Compound, Space group, Case, Method, Remark, Result
ordered SnSe0.5Te0.5, -, "two-dimensional crystal, +2% equibiaxial in-plane strain", DFT-r2SCAN, doubtful, hole conductivity effective mass (directional harmonic mean) 0.097 m_0
KLiNb2O6, "C2, No. 5", biaxially strained by +1.6% in the (001) plane, rSCAN, doubtful, hole conductivity effective mass (directional harmonic mean) 1.915 m_0
MgZnSe2, Cm, "+1.6% biaxial strain in the (100) plane, other dimensions held", DFT-PBEsol, -, "hole conductivity effective mass (directional harmonic mean) 0.428 m_0; strain energy per atom 4.461 meV/atom; average in-plane normal stress (+ tensile, − compressive) 1.886 GPa"
PbO, -, two-dimensional crystal, DFT-PBEsol, -, hole conductivity effective mass (directional harmonic mean) 1.371 m_0
PbMnCl2I2, -, "two-dimensional crystal, +2.4% equibiaxial in-plane strain", revPBE, -, hole conductivity effective mass (directional harmonic mean) 2.103 m_0; maximum spin magnetic moment on a single atom 4.341 μB
ordered Mg0.25Zn0.75O, "P3m1, No. 156", biaxially strained by -1.6% in the (0001) plane, GLLB-SC, -, hole conductivity effective mass (directional harmonic mean) 0.985 m_0
CuBiAsCl, "R3m, No. 160", -, DFT (LDA), -, hole conductivity effective mass (directional harmonic mean) 0.664 m_0
cubic perovskite CaHfO3, Pm-3m, at 12 GPa, DFT-r2SCAN, doubtful, hole conductivity effective mass (directional harmonic mean) 1.221 m_0
rock salt SrSe, "Fm-3m, No. 225", "+3% (001) biaxial strain, out-of-plane dimension fixed", DFT-PBEsol, -, "hole conductivity effective mass (directional harmonic mean) 0.417 m_0; strain energy per atom 17.72 meV/atom; average in-plane normal stress (+ tensile, − compressive) 2.984 GPa"
HfZr2TiO8, I-42m, -1.5% uniaxial strain along [100], DFT-PBEsol, -, hole conductivity effective mass (directional harmonic mean) 1.561 m_0; strain energy per atom 2.740 meV/atom; axial stress under uniaxial loading (tensile positive) -5.171 GPa
Al7Ga2P3As6, Cm, -1.5% uniaxial strain along [100], GLLB-SC, -, hole conductivity effective mass (directional harmonic mean) 0.286 m_0
Sn2CO6, "C222, No. 21", -, DFT-PBE, doubtful, hole conductivity effective mass (directional harmonic mean) 4.812 m_0
RbLiTa2O6, "Pmm2, No. 25", -, DFT (LDA), doubtful, hole conductivity effective mass (directional harmonic mean) 1.647 m_0
ScPb2NbO6, "Amm2, No. 38", biaxially strained by -1.5% in the (100) plane, DFT-PBEsol, -, hole conductivity effective mass (directional harmonic mean) 0.606 m_0
ordered Mg0.8Zn0.2O, "Immm, No. 71", -, DFT (LDA), doubtful, hole conductivity effective mass (directional harmonic mean) 2.060 m_0
HfGeSi2O8, "Imm2, No. 44", "+2% (001) biaxial strain, out-of-plane dimension fixed", GLLB-SC, -, hole conductivity effective mass (directional harmonic mean) 1.918 m_0
β-BiI, C2/m, +3% biaxial strain in the (001) plane, PBE+D3(BJ), doubtful, hole conductivity effective mass (directional harmonic mean) 0.523 m_0
ScIn3O6, "R-3, No. 148", -, TPSS, doubtful, hole conductivity effective mass (directional harmonic mean) 2.333 m_0
SnGe2O6, "C2, No. 5", -, DFT-PBE, doubtful, hole conductivity effective mass (directional harmonic mean) 5.012 m_0
Hf3ZrO8, P-4m2, -, DFT-PBEsol, -, hole conductivity effective mass (directional harmonic mean) 1.137 m_0
Cd2As2O7, C2/m, on the lattice of Mg2As2O7, DFT-PBE, -, hole conductivity effective mass (directional harmonic mean) 1.477 m_0
Sr2BiTaO6, "Pmm2, No. 25", cell parameters taken from Ba2BiTaO6, DFT-PBE, doubtful, hole conductivity effective mass (directional harmonic mean) 1.085 m_0
YScIn2N4, "R-3m, No. 166", "ordering with R-3m symmetry, 33% of pairs unlike", DFT-r2SCAN, -, hole conductivity effective mass (directional harmonic mean) 0.441 m_0
WTeMoO9, "P3m1, No. 156", -, DFT-PBE, doubtful, hole conductivity effective mass (directional harmonic mean) 1.569 m_0
Y2InGaO6, "R3, No. 146", -, AM05, doubtful, hole conductivity effective mass (directional harmonic mean) 2.635 m_0
ordered Ge0.5Si0.5O2, "Imm2, No. 44", at p = 7.5 GPa, DFT-PBE, doubtful, hole conductivity effective mass (directional harmonic mean) 1.978 m_0
Pb2ZrTiO6, Pmm2, +1.5% uniaxial strain along [100], DFT-PBEsol, -, hole conductivity effective mass (directional harmonic mean) 0.517 m_0; strain energy per atom 1.465 meV/atom; axial stress under uniaxial loading (tensile positive) 2.370 GPa
CdZnSSe, "P3m1, No. 156", -, GLLB-SC, -, hole conductivity effective mass (directional harmonic mean) 0.408 m_0
CdPbSSe, "Pmm2, No. 25", -, DFT-PBEsol, doubtful, hole conductivity effective mass (directional harmonic mean) 0.706 m_0
Ga6P3As2Sb, Cm, -, DFT-PBE, -, hole conductivity effective mass (directional harmonic mean) 0.131 m_0
Sc2InAlO6, "P-6m2, No. 187", -, TPSS, -, hole conductivity effective mass (directional harmonic mean) 1.288 m_0
TaSbO5, "I4mm, No. 107", at p = 5 GPa, LAK, doubtful, hole conductivity effective mass (directional harmonic mean) 1.476 m_0